We ran PBE0-D3(BJ) on gaseous S(NEt2)2 and found that its shortest S–N bond distance between the central atom and a ligand is 1.672 Å, its longest S-N bond length, centre to ligand is 1.683 Å, its intrinsic atomic orbital partial charge on the central sulfur is 0.40 e and its Bader charge of the central S atom is 0.89 e.